Simulation summary

r²SCAN gives the (10-11) surface of ZrCo3B2 [R-3m] (ending in half a plane of Co over 2 B) an E_surf of 2.91 J/m^2.
r2SCAN on a learned potential's paths gives oxygen hopping between interstitial positions in Ruddlesden–Popper Ru2Sr3O7 [#68] (path: the easiest) a diffusion energy barrier of 1.17 eV.
r2SCAN with HSE06 band edges gives substitutional germanium on the phosphorus site in RuP3 [#2] (Wyckoff 2i, at 0.33 0.08 0.32 in direct coordinates) an ε(1-/0) − Ev of 0.04 eV and an Ec − ε(1-/0) of 1.89 eV.
r2SCAN with HSE06 band edges gives the hydrogen interstitial in BaPdS2O8 [#12] (growth conditions most conducive to defect formation) an E_form (EF at midgap) of 1.10 eV.
r2SCAN with HSE06 band edges predicts that Zr on Zn's site in Bi2ZnZrO6 [R3] (remark: further charges may be stable) has an emission bandwidth at room temperature for hole capture by a center of charge 0 of 0.51 eV.
r2SCAN+U gives the (100) face of MoTiSr2O6 [#12] (2 O termination above Sr2TiMoO2) an azimuthally averaged tensile surface stress of 0.2 N/m.
r²SCAN gives the (100) face of Ru3W [#59] (Ru3W termination above Ru3W) an azimuthally averaged tensile surface stress of 3.1 N/m.
r²SCAN gives a disordered solid solution of La3Ta0.2Sb0.8O7 [#63] a mixing energy of -0.3 meV/atom, an enthalpic interaction parameter of -0.017 eV per shared site, a D_calc of 6.65 g cm⁻³ and a relative volume of mixing ΔV_mix/V_Vegard of 0.0 %.
r2SCAN+U predicts that the (110) face of MnZnSiO4 [#63] (a half-occupied layer of Mn termination above 3 O) has a calculated surface electronic gap of 2.29 eV.
r2SCAN with HSE06 band edges predicts that substitutional indium on the cadmium site in CdNaAs [#62] (growth conditions most conducive to defect formation) has a defect formation energy of the +1 charge state for EF at the valence band edge of -0.28 eV and a defect formation energy of the 0 charge state for EF at the valence band edge of -0.05 eV.
r²SCAN gives chromium hopping between interstitial positions in ZnO [#186] (wurtzite, charge state +3, unpaired electrons: 3) an Em in the (0 0 1) plane of 1.25 eV.
HSE06 gives the (001) face of AlBi2Se2BrCl4 [#2] (a half-occupied layer of Cl termination above Al, 2 Cl, a half-occupied layer of Cl and Se, from the bulk band edges) an E_vac − E_CBM of 6.23 eV.
r2SCAN with HSE06 band edges gives substitutional chlorine on the oxygen site in BiYO3 [#161] (growth conditions most conducive to defect formation) (remark: further charges may be stable) a defect formation energy of the +1 charge state for EF at the valence band edge of 0.14 eV.
HSE06 predicts that O vacancy in RbTmP4O12 [P21/c] (site 4e at 0.16 0.71 0.1) (remark: 4f levels left out) has an ε(2-/1-) − Ev of 6.67 eV and an Ec − ε(2-/1-) of 0.91 eV.
HSE06 gives Al on Si's site next to a vacancy of N in Si2N2O [Cmc21] (remark: Al_Si–v_N can rearrange into a lower defect) a metastable ε(0/1+) − Ev of 0.57 eV and a metastable Ec − ε(0/1+) of 6.04 eV.
r2SCAN with HSE06 band edges gives an indium antisite on the barium site in orthorhombic In2Ba2O5 (growth conditions most conducive to defect formation) an E_form (EF at midgap) of 0.68 eV.
r2SCAN+rVV10 with HSE06 band edges predicts that substitutional tin on the indium site in In2AgSbTe2 [#36] has an ε(0/1+) − Ev of 0.26 eV, an Ec − ε(0/1+) of 0.21 eV, an ε(1-/0) − Ev of 0.31 eV and an Ec − ε(1-/0) of 0.16 eV.
HSE06 predicts that a vacancy on the germanium sublattice paired with substitutional silicon on the germanium site in rutile GeO2 (remark: Si_Ge–v_Ge can rearrange into a lower defect) has a net spin magnetic moment ms at defect charge -2 of 2 μ_B and a net spin magnetic moment ms at defect charge -3 of 1 μ_B.
r2SCAN+rVV10 with HSE06 band edges gives substitutional niobium on the tungsten site in MoW2Se6 [#187] (growth conditions most conducive to defect formation) a defect formation energy of the 0 charge state for EF at the valence band edge of 0.47 eV and a defect formation energy of the -1 charge state for EF at the valence band edge of 0.59 eV.
r²SCAN predicts that the (001) face of Pt2LaSi2 [#129] (La termination above Pt and, on the other side, Si termination above 2 Pt) has an averaged surface energy E_surf of 1.56 J/m^2 and a half the trace of the mean surface stress tensor (tensile positive) of 0.4 N/m.
HSE06 predicts that interstitial barium in Mg2BaSb2 [#164] (remark: further charges may be stable) has an ε(1+/2+) − Ev of 1.27 eV, an Ec − ε(1+/2+) of 0.09 eV, an ε(0/1+) − Ev of 1.34 eV and an Ec − ε(0/1+) of 0.02 eV.
r2SCAN+rVV10 gives In2SiF6 [#69] a layer thickness between outermost atomic planes of 4.17 Å, a stacking period per layer in the parent crystal of 6.64 Å and a min. interlayer contact length of 3.53 Å.
r²SCAN gives the (0001) face of Os2Er [#194] (a half-occupied layer of Os termination above Er) a Δz of surface Os (positive away from the slab center) of -0.38 Å.
r2SCAN+rVV10 with HSE06 band edges predicts that substitutional sulfur on the oxygen site in C6H6N4O3Pb [#2] (Wyckoff 2i, at 0.19 0.34 0.51 in direct coordinates) (remark: further charges may be stable) has a number of unpaired spins in charge state +1 of 1 and a number of unpaired spins in charge state 0 of 0.00.
r²SCAN predicts that the (100) face of Zn4AgLa5 [#123] (5 La termination above AgZn4 and, on the other side, AgZn4 termination above 5 La) has an averaged surface energy E_surf of 1.09 J/m^2 and a half the trace of the mean surface stress tensor (tensile positive) of 0.5 N/m.
HSE06 gives the oxygen interstitial paired with substitutional indium in Ge-I a binding energy Eb (Fermi level at the valence band maximum, positive = bound) of -0.07 eV, a binding energy Eb (Fermi level in the middle of the gap, positive = bound) of -0.07 eV, a binding energy Eb (Fermi level at the conduction band minimum, positive = bound) of -0.07 eV and a binding energy Eb (neutral defects, positive = bound) of -0.07 eV.
r2SCAN with HSE06 band edges predicts that Si on Be's site in Be2SnSiAs4 [I-4] (site 2a at 0 0 0, in the growth that favours it most) (remark: further charges may be stable) has an E_form (EF at midgap) of 1.20 eV.
CCSD(T) embedded in RPA+ gives argon hopping between interstitial positions in Si (diamond-cubic, charge state 0) a 3D migration barrier of 1.27 eV.
r²SCAN gives layered perovskite MoSr2O4 [#139] a magnetic moment per atom of 0.00 μ_B/atom.
DD-RSH-CAM gives interstitial Sc in ScOCl [Pmmn] (remark: further charges may be stable) an ε(2+/3+) − Ev of 4.14 eV, an Ec − ε(2+/3+) of 3.70 eV, an ε(1+/2+) − Ev of 5.89 eV, an Ec − ε(1+/2+) of 1.96 eV, an ε(0/1+) − Ev of 6.81 eV and an Ec − ε(0/1+) of 1.03 eV.
HSE06 gives substitutional sulfur on the oxygen site paired with substitutional beryllium on the gallium site in beta-Ga2O3 (remark: S_O(+4) may not be converged; the host may rearrange around S_O(+4)) a binding energy Eb ((Be_Ga–S_O)³⁺ formed from Be_Ga¹⁻ + S_O⁴⁺, positive = bound) of 2.72 eV.
HSE06 predicts that a magnesium antisite on the vanadium site in brannerite-type V2MgO6 has an ε(2+/3+) − Ev of 0.31 eV, an Ec − ε(2+/3+) of 3.85 eV, an ε(1-/0) − Ev of 2.64 eV, an Ec − ε(1-/0) of 1.52 eV, an ε(2-/1-) − Ev of 2.83 eV and an Ec − ε(2-/1-) of 1.32 eV.